bare Ru(0001) against ZrO2(-111) (monoclinic, hydroxylated, 4.5 bridging OH per nm²), initial uptake of tricarbonyl(trimethylenemethane)ruthenium after the inhibitor butanal (100 Pa; a layer with a one-molecule gap in each cell wherever it stays), precursor pressure at the surface 10 Pa | transition-state theory on rev-vdW-DF2//r2SCAN+rVV10 (no better than guessing on published processes) (remark: this method missed its lab check on sticking probabilities; first steps on ideal surfaces, not a film's selectivity; the limits are for a further step that takes 1 s or no time; this approach missed its lab check on selectivity; uptake on Ru(0001) is rough; uptake on ZrO2 is rough) | lower bound on log10(r_uptake on Ru(0001) / r_uptake on ZrO2) at 150 °C 3.6 | lower bound on log10(r_uptake on Ru(0001) / r_uptake on ZrO2) at 250 °C 3.2 | lower bound on log10(r_uptake on Ru(0001) / r_uptake on ZrO2) at 350 °C 2.9 | upper limit of the common logarithm of the uptake rate on Ru(0001) divided by that on ZrO2, 150 °C 9.4 | upper limit of the common logarithm of the uptake rate on Ru(0001) divided by that on ZrO2, 250 °C 10.2 | upper limit of the common logarithm of the uptake rate on Ru(0001) divided by that on ZrO2, 350 °C 8.8